First-principles data

crystal & theory & result \\
\hline
B hopping along Si²⁺-O-Sn(for Si³⁺) at a Si(001)/SiO2 interface, model B (across 19: Si-O-Si 148°) at -1.2% strain with charge +1 & HSE06 (VASP, on relaxed structures) & formation energy referenced to the atom in crystalline Si and the host in the same charge state 0.845 eV; energy change ΔE of the diffusion jump -0.179 eV \\
Na migration in the +1 charge state along O-Si⁴⁺-O in a-SiO2 (model A, around site 40, Si-O-Si angles 128° and 128°) & PET-MAD (a learned potential) & formation energy referenced to the atom in crystalline Si and the host in the same charge state -3.76 eV; energy change ΔE of the diffusion jump -0.0526 eV \\
interfacial Li hop in Si(001)/SiO2 (model B, O-Si⁴⁺-O route around site 22, ∠Si-O-Si 150°/152°, q = +1) & r2SCAN (VASP, on a learned potential's structure) & formation energy referenced to the atom in crystalline Si and the host in the same charge state -1.75 eV; migration energy 0.154 eV \\
amorphous SiO2 (structure E, charge -1) with H migrating along O-Si⁴⁺-O around site 31 (Si-O-Si bridge angles 120° and 120°) & PET-MAD (a learned potential) & formation energy referenced to the atom in crystalline Si and the host in the same charge state -0.776 eV; migration energy 0.975 eV \\
As hopping along Si⁰-Si³⁺-O at a Si(111)/SiO2 interface, model A (entry 13: Si-Si 2.34 Å, Si-O-Si 133°) at -8.5% strain with charge -1 & r2SCAN (CP2K, on a learned potential's structure, spin orbit: False) & formation energy referenced to the atom in crystalline Si and the host in the same charge state 1.31 eV; energy change ΔE of the diffusion jump 4.73 eV \\
Ca migration in the +2 charge state along O-Si⁴⁺-O in a-SiO2 (model A, around site 111, Si-O-Si angles 150° and 136°) & HSE06 hybrid DFT & formation energy referenced to the atom in crystalline Si and the host in the same charge state -14.1 eV; energy change ΔE of the diffusion jump 0.0485 eV \\
K hop via Si³⁺-O-Si⁴⁺ at the Si(111)–SiO2 interface (model A, crossing site 22, ∠Si-O-Si = 141°, ε = -2.4%, q = +1) & PET-MAD (a learned potential) & formation energy referenced to the atom in crystalline Si and the host in the same charge state -6.57 eV; migration energy 0.898 eV \\
Ne diffusion (q = +1) via the O–Si⁴⁺–O path around site 16 (∠Si–O–Si = 143° and 152°) in Si(001)/SiO2 interface model B at a strain of +2.0% & HSE06 (VASP, on a learned potential's structure) & formation energy referenced to the atom in crystalline Si and the host in the same charge state -2.74 eV; migration energy 0.22 eV \\